Crystal, Case, Method, Remark, Result
gaseous CoS2, name: cobalt disulfide, ωB97X-D3(BJ), a ground state's spin is unsure, zero-point energy 0.060 eV
gaseous MoH5⁻, "triplet, anion of: molybdenum pentahydride", ωB97X-D3(BJ), -, zero-point energy 0.735 eV; lowest harmonic wavenumber 152 cm-1; highest harmonic wavenumber 1883 cm-1
gaseous Hf(NMe2)2(OH)⁺, "singlet, cation of: bis(dimethylamido)(hydroxo)hafnium", ωB97X-D3(BJ), -, zero-point energy 4.847 eV
gaseous Fe(PF3)3, name: tris(trifluorophosphine)iron, ωB97X-D3(BJ), -, zero-point energy 0.875 eV
gaseous SiEt2Cl2⁺, "doublet, cation of: dichlorodiethylsilane", ωB97X-D3(BJ), -, zero-point energy 3.634 eV
gaseous InH3(PMe3)⁺, "doublet, in loosely held pieces, cation of: trihydrido(trimethylphosphine)indium", ωB97X-D3(BJ), -, zero-point energy 3.629 eV
gaseous HfF(NMe2)3⁺, "doublet, cation of: tris(dimethylamido)fluorohafnium", ωB97X-D3(BJ), -, zero-point energy 6.723 eV
gaseous SiFClBr2, name: dibromochlorofluorosilane, ωB97X-D3(BJ), -, zero-point energy 0.210 eV; lowest harmonic wavenumber 112 cm-1; highest harmonic wavenumber 935 cm-1
gaseous ZnMe(NiPr2)⁺, "doublet, cation of: (diisopropylamido)(methyl)zinc", ωB97X-D3(BJ), -, zero-point energy 6.282 eV
gaseous Mo(C2H4)(CO)2⁻, "doublet, anion of: dicarbonyl(ethylene)molybdenum", ωB97X-D3(BJ), -, zero-point energy 1.837 eV
gaseous Zr(NHMe)(OMe)3⁺, "doublet, cation of: trimethoxo(methylamido)zirconium", ωB97X-D3(BJ), -, zero-point energy 4.845 eV
gaseous Si(nBu)Cl3⁺, "doublet, cation of: butyltrichlorosilane", ωB97X-D3(BJ), -, zero-point energy 3.458 eV
gaseous Sn(NH2)2⁻, "doublet, anion of: diamidotin", ωB97X-D3(BJ), -, zero-point energy 1.317 eV; lowest harmonic wavenumber 114 cm-1; highest harmonic wavenumber 3598 cm-1
gaseous GaH(PH3), name: hydrido(phosphine)gallium, ωB97X-D3(BJ), -, zero-point energy 0.835 eV; lowest harmonic wavenumber 56 cm-1; highest harmonic wavenumber 2501 cm-1
gaseous ZrF(OH)2⁺, "singlet, cation of: fluorodihydroxozirconium", ωB97X-D3(BJ), -, zero-point energy 0.767 eV; lowest harmonic wavenumber 120 cm-1; highest harmonic wavenumber 3897 cm-1
gaseous WSCl4⁻, "doublet, anion of: tetrachlorosulfidotungsten", ωB97X-D3(BJ), -, zero-point energy 0.185 eV; lowest harmonic wavenumber 54 cm-1; highest harmonic wavenumber 588 cm-1
gaseous SiCl3(NSi2H6)⁺, "doublet, cation of: trichloro(disilylamino)silane", ωB97X-D3(BJ), -, zero-point energy 1.713 eV
gaseous LaCp2⁺, "singlet, cation of: bis(cyclopentadienyl)lanthanum", ωB97X-D3(BJ), -, zero-point energy 4.602 eV
gaseous AlH2(SiMe3)⁻, "doublet, anion of: dihydrido(trimethylsilyl)aluminium", ωB97X-D3(BJ), -, zero-point energy 3.340 eV
gaseous Mo(MeCp)2⁻, "doublet, anion of: bis(methylcyclopentadienyl)molybdenum", ωB97X-D3(BJ), -, zero-point energy 5.996 eV
gaseous TiCl3(OAc)⁺, "doublet, cation of: (acetato)trichlorotitanium", ωB97X-D3(BJ), -, zero-point energy 1.522 eV
gaseous Si(O)H2⁺, "doublet, cation of: dihydridooxosilicon", ωB97X-D3(BJ), the ion is at best metastable, zero-point energy 0.479 eV
gaseous CClBr3, name: tribromochloromethane, ωB97X-D3(BJ), -, zero-point energy 0.224 eV; lowest harmonic wavenumber 146 cm-1; highest harmonic wavenumber 810 cm-1
gaseous cyclohexene, -, ωB97X-D3(BJ), -, zero-point energy 4.019 eV